Computed values

[RPBE + dilute-defect thermodynamics] Al3Zr (I4/mmm), 0.2 at.% excess Zr, D023 structure (remark: the same calculation in r2SCAN missed its lab check on diffusion in compounds): apparent activation energy for diffusion parallel to c by the Al vacancy mechanism at 300 °C, formation and migration energies combined = 2.11 eV
[r2SCAN meta-GGA] C-type yttrium oxide, sodium diffusing interstitially, path: the lowest for long-range travel, charge +1 (remark: a rival form or path lies close; not checked against measurements): energy barrier to migration with the cell volume changed hydrostatically by -1.5% = 1.190 eV, energy barrier to migration with the cell volume changed hydrostatically by +1.5% = 1.087 eV, lowest migration barrier over all orientations under -2% biaxial strain in the (001) plane = 1.147 eV, lowest migration barrier over all orientations under +2% biaxial strain in the (001) plane = 1.004 eV, migration energy at -1% strain under uniaxial stress along [110], most favorable orientation = 1.097 eV, migration energy at +1% strain under uniaxial stress along [110], most favorable orientation = 1.081 eV
[rev-vdW-DF2] Mo/1H-TaS₂ free-standing monolayer with one S2 double vacancy, both S atoms of a column removed (one Mo atom), TS for passing through the sheet: normal distance to the central plane of the 2D layer = 0.00 Å, net Bader charge of Mo = 0.01 e, local magnetic moment on the Mo atom from Hirshfeld partitioning = 0.00 μB, total spin moment M_tot = 0 μB, shortest molybdenum–tantalum distance = 2.40 Å, shortest molybdenum–sulfur distance = 2.51 Å
[r2SCAN+rVV10] Ti-doped tetragonal HfO₂ (P42/nmc) with 6.25% of the cation sites substituted, lattice-matched to the polar phase's (111) plane under +2% biaxial strain, own minimum-energy orientation, cation disorder from a single Hf₃₀Ti₂O₆₄ SQS (remark: the tetragonal cell is distorted, and is tetragonal only on average): average effective coordination number of Ti = 5.1, average length of bonds to Ti = 1.938 Å, average effective coordination number of Hf = 6.5, average length of bonds to Hf = 2.129 Å, average effective coordination number of O = 3.2, average length of bonds to O = 2.114 Å
[r2SCAN meta-GGA] interstitially incorporated Ru in amorphous Zn₂SiO₄, E_F − E_VBM = E_g/2 (remark: not checked against measurements; a learned potential made the glass): equilibrium charge state = 2 e
[r2SCAN+rVV10//rev-vdW-DF2] Si₂H₆(ads) → SiH₃SiH₂(ads) + H(ads) on acetylacetonate-covered Rh(111) (1.9 ligands/nm²), 1.57 nm² cell, acac: acetylacetonate (remark: not checked against measurements; an adsorbed state may be short-lived; only a state on top of the layer, and a chemisorbed one may have been missed; it may split as it lands; a bond is so stretched that an adsorbate may be little more than its pieces; the slab's lower magnetic state isn't used): ΔE of reaction with adsorbates at infinite separation = -4.84 eV
[r2SCAN meta-GGA] amorphous oxide of In and Ga in the atomic ratio 1:5, Ga atom (bonded to 4 O at 1.84 to 1.90 Å), quenched, defect-free, sample ID 2 (remark: such values missed their lab check; a learned potential made the glass): C_Q(⁷¹Ga) = 14.8 MHz, asymmetry parameter of the nuclear quadrupole interaction = 0.74
[r2SCAN+rVV10] Cu2O(100) with 5.6 bridging OH per nm² (a model of copper's native oxide), reaction O-[C6H11]* + Hf(NMe2)4 → O-Hf(NMe2)3* + [C6H11]NMe2 (Hf(NMe2)4 = tetrakis(dimethylamido)hafnium) at a full inhibitor layer of 3-hexyne (bound by hexyne + H* → C6H11*; 2.8 per nm²), less one molecule per cell,, 1.43 nm² cell (remark: not checked against measurements; other bonds change too; the separated products may be too high): reaction energy from the separated reactants to the separated products = 0.61 eV
[optB88-vdW//r2SCAN+rVV10] clean W(110), pentakis(dimethylamido)tantalum adsorbed on a full inhibitor layer of butanethiol (bound by BuSH → C4H9* + S* + ½ H2; 2.7 per nm²), less one molecule per cell,, surface cell area 1.48 nm² (remark: not checked against measurements; the inhibitors move aside, over an unknown barrier): E_ads of the molecule (negative = bound) = -1.45 eV
[RPBE//r2SCAN+rVV10] a-InGaZnO₄ surface, no adsorbates, etch step HBr(g) → Br (on 2 Zn) + H (on 1 O) (HBr splitting its H-Br bond, starting over In and O), 1.16 nm² supercell (remark: not checked against measurements; one patch of a glass that a learned potential made): product energy with respect to the separated reactants = -1.98 eV
[transition-state theory on rev-vdW-DF2//r2SCAN+rVV10] amorphous HfO2 with 6.7 OH per nm², reaction O-H* + Ru(EtCp)2 → O-Ru(EtCp)* + EtCpH (Ru(EtCp)2 = bis(ethylcyclopentadienyl)ruthenium) at a full inhibitor layer of aniline (bound by aniline + OH* → C6H6N* + H2O; 4.2 per nm²), 1.19 nm² cell, gas at 10 Pa (remark: not checked against measurements; from a constrained structure, not a true saddle; one patch of a glass that a learned potential made; with estimated vibrations): Arrhenius E_a of the reaction from the adsorbed state at 250 °C = 5.33 eV, log10 of the first-order rate constant for reaction of the adsorbed species, in s⁻¹, at 250 °C = -38.9, log10 of the probability of reaction per gas-surface collision at 250 °C = -51.6
[r2SCAN+rVV10] Sn(NMe2)4 adsorbed on bare cubic TaN(100), distorted, molecular adsorption, coverage 0.65 nm⁻² (remark: the thin slab distorts; the surface is metastable, as it has a lower form; at best metastable, as a reacted form is lower in r2SCAN+rVV10): Bader charge on the adsorbate (net, positive for electron loss) = -0.20 e, ΔΦ = -0.56 eV